Computed values

## Ca3PtO4 (I4/mmm)
MACE-MPA-0 (machine-learned potential) results
elastic constant C11: 265.8 GPa
elastic constant C12: 106.5 GPa
elastic constant C13: 9.83 GPa
elastic constant C33: 142.5 GPa
elastic constant C44: -28.47 GPa

## AuSbSn (F-43m)
LAK results
energy of formation: 0.13 eV/atom

## Cd₂HgS₃ (#44)
LDA results
volume: 24.5 Å³/atom

## BaSn₃Pd (#107)
LDA (VWN) results
density of states within about 0.2 eV of the Fermi level: 0.357 states/eV per atom